An O atom (bonded to 1 In, 1 Ga and 1 Zn; to 1 In, 1 Ga and 2 Zn without the defect; 2.79 Å from the defect) at an O vacancy holding one H (charge -1; as H on metal; the missing O was bonded to 2 In and 1 Ga; nearest metals In at 1.4 Å, In at 2.1 Å, Ga at 2.7 Å, Ga at 3.2 Å and Zn at 3.2 Å) in low-density amorphous structure of InGaZnO<sub>4</sub> at 5.53 grams per cubic centimetre was studied in HSE06 on r²SCAN geometries (remark: such values missed their lab check; a learned potential made the glass; it may ionize in a larger cell; metals trap two of the electrons, and in HSE06 such forms are almost never as stable as charge +1), where its quadrupole coupling C_Q of ¹⁷O equals 5.29 MHz.